Heusler SnTiRu2 by WC (remark: doubtful) => electronic density of states near the Fermi level (within about 0.2 eV) 0.159 states/eV per atom
LaGeSi (100) (space group I-4m2), 4.3 Å slab by DFT (PBE) => WF 3.04 eV
Cd3ZnSe2Te2 (space group Cmm2) by PET-MAD-S 1.6 (machine-learned potential) => volume 30.2 Å³/atom
CuPt-ordered In0.5Ga0.5Sb (11-20), 4.5 Å slab by DFT (PBEsol) => ionisation energy 4.86 eV
MgCdZn2O4 (space group Amm2), (010) surface, 3.9 Å film by DFT (PBEsol) => surface formation energy 2.66 J/m2
spinel MnSc2Se4, neutral scandium vacancy, 28-atom supercell, elemental reference states by MACE-MPA-0 (machine-learned potential) => E_f 5.65 eV
SnSSe (space group P3m1), tellurium substituting for selenium (site 2 of 3), on 1 of 12 sublattice sites by vdW-DF-cx (remark: doubtful: it includes the strain energy of another functional's geometry) => substitutional energy 0.62 eV
Al2Ga2InSb5 (space group R3m), tin substituting for antimony (next to 1 Al and 3 Ga), on 1 of 20 sublattice sites by DFT (LDA) => calculated E_gap (HOMO-LUMO) 0.000 eV
NiAs-type PtSn (space group P63/mmc), Ag substituting for Pt, 12.5% Ag by DFT (r2SCAN) => length of lattice vector a 4.168 angstrom, c lattice constant 5.479 angstrom, average distance from the dopant site to its 8 nearest neighbors 2.811 angstrom, change in cell volume per atom 1.288 %
CrAs (space group Pnma), (100) surface, 5.6 Å film by DFT (r2SCAN) => calculated E_g 0.00 eV; vs experimental value: bulk CrAs (MnP type, Pnma): band gap 0 eV (a metal, no gap)
Nb4C3 (space group R-3m) by PET-OMat-S (machine-learned potential) => formation energy from the elements -0.52 eV/atom
gallium(III) phosphide (space group R-3m), neutral hydrogen interstitial, 28-atom cell, Ga-rich growth conditions by DFT (r2SCAN) (remark: doubtful: it includes the strain energy of another functional's geometry) => E_f 1.41 eV
ordered AlP0.5As0.5 (space group R3m) by DFT (PBEsol) => volume 21.7 Å³/atom
Si2GeC (space group P-4m2) by rSCAN (remark: doubtful: the cell and its end members may not have kept one structure) => formation energy referenced to the F-43m phases of SiGe and SiC 460.2 meV/atom
W2SSe3 (space group Pmn21), Sb substituting for Se (site 1 of 3), 8.33% Sb by DFT (LDA) => calculated width of the largest electronic gap close to E_F 0.684 eV, calculated E_gap (HOMO-LUMO) 0.000 eV
L12 Pb3Na (111), 8.4 Å slab by revPBE+D3(BJ) (remark: doubtful: it includes the strain energy of another functional's geometry) => surface formation energy 0.69 J/m2
PdCoMn2 (110) (space group P4/mmm), 6.2 Å slab by vdW-DF2 => WF 4.50 eV
SnCdI3Br (space group Cm), sheet, 1L by DFT (LDA) => cleavage energy 0.19 J/m2
Ta2LiNaO6 (space group R3), neutral tantalum vacancy (site 1 of 2), 40-atom supercell, elemental reference states by MACE-MPA-0 (machine-learned potential) => E_f 17.22 eV
NaH2As3O9 (space group P-1), neutral arsenic vacancy (site 1 of 3), periodic cell with 30 atoms by DFT (PBEsol) => calculated width of the largest electronic gap close to E_F 1.232 eV, calculated E_gap (HOMO-LUMO) 1.232 eV
W4TeS7, sheet by DFT (PBEsol) => E_mix (reference: WTe2 and WS2 sheets of the same type) -8.201 meV/atom
Fe3Pt, (111) film, about 11 Å thick, with Mn for the outermost Fe by revPBE => WF 4.42 eV
SnTiSe4 (space group C2/m) by vdW-DF-cx => electronic density of states near the Fermi level (within about 0.2 eV) 0.348 states/eV per atom
ordered SnS1.5Te0.5 (space group P3m1), chlorine substituting for sulfur (site 2 of 3), on 1 of 12 sublattice sites by optB88-vdW => substitutional energy -0.54 eV